Crystal  Symmetry  Case  Functional  Remark  Result
Mo3TaTi2  #65  uniaxial ε_[100] = +2%, ε_⊥ = 0  PET-OMAD-S (machine-learned potential)  -  E_strained − E_unstrained 4.014 meV/atom; uniaxial tensile stress (negative in compression) 4.043 GPa
PbSSeSn  #160  under uniaxial strain of +0.8% in the [1-100] direction  DFT-PBEsol  -  E_strained − E_unstrained 0.312 meV/atom; uniaxial tensile stress (negative in compression) 0.483 GPa
tetragonal S2Si  -  under uniaxial strain of -3% in the [001] direction  DFT-r2SCAN  -  E_strained − E_unstrained 1.633 meV/atom; uniaxial tensile stress (negative in compression) -0.768 GPa
BaO4Sr3  #221  (001) biaxial strain, ε = +1%  DFT-r2SCAN  -  E_strained − E_unstrained 2.027 meV/atom; mean in-plane stress (negative in compression) 1.725 GPa
CdHg2STe3Zn  #38  (001) biaxial strain, ε = -2.4%  DFT-PBEsol  -  E_strained − E_unstrained 5.336 meV/atom; mean in-plane stress (negative in compression) -1.198 GPa
MnP-type NiSi  #62  under uniaxial strain of +2% in the [100] direction  SevenNet-l3i5 (machine-learned potential)  -  E_strained − E_unstrained 1.202 meV/atom; uniaxial tensile stress (negative in compression) 1.525 GPa
Al2Ga2N3P  #35  +1.5% equibiaxial strain in (001), other strain components zero  DFT-PBEsol  -  E_strained − E_unstrained 5.850 meV/atom; mean in-plane stress (negative in compression) 4.777 GPa
HgSTe3Zn3  #156  +2.4% equibiaxial strain in (10-10), other strain components zero  GAM  -  E_strained − E_unstrained 7.329 meV/atom; mean in-plane stress (negative in compression) 1.673 GPa
Ge2LaPdSi  #107  (100) biaxial strain, ε = +2%  DFT-HSE06  doubtful  E_strained − E_unstrained 8.088 meV/atom
β-Cu2HgI4  I-42m  +3% uniaxial strain along [001]  GFN1-xTB (tight binding)  -  E_strained − E_unstrained 2.022 meV/atom; uniaxial tensile stress (negative in compression) 0.659 GPa
A15 V3Ge  Pm-3n  -1.2% uniaxial strain along [110]  SevenNet-0 (machine-learned potential)  -  E_strained − E_unstrained 0.852 meV/atom; uniaxial tensile stress (negative in compression) -1.666 GPa
Al4NiPdRu4  #38  uniaxial ε_[001] = -1.5%, ε_⊥ = 0  MACE-MPA-0 (machine-learned potential)  -  E_strained − E_unstrained 2.365 meV/atom; uniaxial tensile stress (negative in compression) -3.814 GPa
Ti2WIn  P4/mmm  +2% uniaxial strain along [110]  PET-OMat-S (machine-learned potential)  -  E_strained − E_unstrained 4.243 meV/atom; uniaxial tensile stress (negative in compression) 3.819 GPa
β-Y2Si2O7  C2/m  +2% biaxial strain in the (001) plane  DFT-PBEsol  -  E_strained − E_unstrained 6.471 meV/atom; mean in-plane stress (negative in compression) 3.967 GPa
Hf2S2Se4Sn  #156  (0001) biaxial strain, ε = -1.5%  PET-OMAD-S+D3(BJ) (machine-learned potential)  -  E_strained − E_unstrained 4.365 meV/atom; mean in-plane stress (negative in compression) -2.146 GPa
BaHMgP  #186  (0001) biaxial strain, ε = -2%  DFT-r2SCAN  -  E_strained − E_unstrained 6.205 meV/atom; mean in-plane stress (negative in compression) -2.203 GPa